zinc-blende SiC (3C, F-43m) containing 7.6×10²⁰ Bi atoms/cm³ in place of 1.56% of the Si atoms, neutral dopants in a periodic supercell, undoped r2SCAN lattice parameters, without SOC by LAK on r2SCAN geometries (remark: the same calculation in HSE06 missed its lab check) → height of the Fermi level above the valence band top 2.522 eV, electron Drude effective mass 0.355 m₀, unscreened plasma frequency 1.71 eV
heavily doped GaAs (F-43m) with 3.7% substitution of As by S ([S] = 8.1×10²⁰ cm⁻³), neutral dopants in a periodic supercell, undoped r2SCAN lattice parameters, without SOC by LAK on r2SCAN geometries (remark: the same calculation in HSE06 missed its lab check; the Fermi level is uncertain; the sampled k-points may miss some valleys) → height of the Fermi level above the valence band top 2.025 eV, doping-induced increase in optical bandgap 0.654 eV
Te-doped Si3Ge (P-4m2, 2.08% of Ge sites substituted, 2.5×10²⁰ cm⁻³), ordered alloy phase, periodic dopants in the neutral charge state, undoped r2SCAN lattice vectors, spin-orbit effects omitted by DFT (r2SCAN) (remark: the same calculation in HSE06 missed its lab check; the Fermi level is uncertain; the sampled k-points may miss some valleys) → height of the Fermi level above the valence band top 0.708 eV
P-doped Ge (Fd-3m, 3.12 at.% substitutional P, 1.4×10²¹ cm⁻³), neutral dopants arranged periodically, fixed undoped r2SCAN cell, without spin-orbit interaction, Ec evaluated at L by LAK on r2SCAN geometries (remark: the same calculation in HSE06 missed its lab check; the Fermi level is uncertain; the sampled k-points may miss some valleys) → height of the Fermi level above the valence band top 1.196 eV, doping-induced increase in optical bandgap 0.442 eV
ZnO (P63mc) with Si on 1.39% of the Zn sites (5.9×10²⁰ cm⁻³), periodic array of neutral dopants, at the undoped r2SCAN lattice, no spin-orbit coupling by DFT (r2SCAN) (remark: the same calculation in HSE06 missed its lab check) → height of the Fermi level above the valence band top 2.396 eV, doping-induced increase in optical bandgap 1.301 eV, electron Drude effective mass 0.471 m₀, unscreened plasma frequency 1.86 eV
P-substituted Si3Ge (P-4m2 host, 6.25% P occupancy of the Ge sites, 7.5×10²⁰ dopants per cm³), ordered alloy phase, periodic dopants in the neutral charge state, undoped r2SCAN lattice vectors, spin-orbit effects omitted by HSE06 on r2SCAN geometries (remark: this method missed its lab check; the sampled k-points may miss some valleys) → height of the Fermi level above the valence band top 1.285 eV, electron Drude effective mass 0.435 m₀, unscreened plasma frequency 1.55 eV
GaN (P63mc) with Ge on 6.25% of the Ga sites (2.7×10²¹ cm⁻³), periodic array of neutral dopants, at the undoped r2SCAN lattice, no spin-orbit coupling by TASK on r2SCAN geometries (remark: the same calculation in HSE06 missed its lab check; the Fermi level is uncertain) → height of the Fermi level above the valence band top 4.632 eV, doping-induced increase in optical bandgap 1.975 eV
crystalline InGaZnO4 (R3m) at a substitutional Ti doping level of 1.4×10²¹/cm³ (Ga-site fraction 11.1%), Ga/Zn layer-ordered crystal, periodic neutral dopants, pristine r2SCAN cell, no SOC by LAK on r2SCAN geometries (remark: the same calculation in HSE06 missed its lab check) → height of the Fermi level above the valence band top 3.327 eV, doping-induced increase in optical bandgap 1.359 eV
crystalline InGaZnO4 (R3m) at a substitutional Hf doping level of 1.4×10²¹/cm³ (In-site fraction 11.1%), Ga/Zn layer-ordered crystal, periodic neutral dopants on Cs sites, pristine r2SCAN cell, no SOC by LAK on r2SCAN geometries (remark: the same calculation in HSE06 missed its lab check; another form is close in energy, and other methods may prefer it) → height of the Fermi level above the valence band top 3.284 eV, doping-induced increase in optical bandgap 1.316 eV, electron Drude effective mass 0.481 m₀, unscreened plasma frequency 1.98 eV
hexagonal ZnO (P63mc) with I substituting for 2.78% of the O atoms (1.2×10²¹ cm⁻³), neutral dopants in a periodic supercell, undoped r2SCAN lattice parameters, without SOC by TASK on r2SCAN geometries (remark: the same calculation in HSE06 missed its lab check) → height of the Fermi level above the valence band top 3.145 eV, doping-induced increase in optical bandgap 1.219 eV, electron Drude effective mass 0.456 m₀, unscreened plasma frequency 1.88 eV
zinc-blende SiC (3C, F-43m) containing 4.5×10²⁰ Sb atoms/cm³ in place of 0.926% of the Si atoms, neutral dopants in a periodic supercell, undoped r2SCAN lattice parameters, without SOC by LAK on r2SCAN geometries (remark: the same calculation in HSE06 missed its lab check) → height of the Fermi level above the valence band top 2.401 eV, electron Drude effective mass 0.337 m₀, unscreened plasma frequency 1.35 eV
hexagonal ZnO (P63mc) with H substituting for 2.78% of the O atoms (1.2×10²¹ cm⁻³), periodic impurity array (q = 0), undoped r2SCAN latt. params., site sym. 3m, w/o SOC by TASK on r2SCAN geometries (remark: the same calculation in HSE06 missed its lab check; another form is close in energy, and other methods may prefer it) → height of the Fermi level above the valence band top 3.142 eV, doping-induced increase in optical bandgap 1.216 eV, electron Drude effective mass 0.541 m₀, unscreened plasma frequency 1.73 eV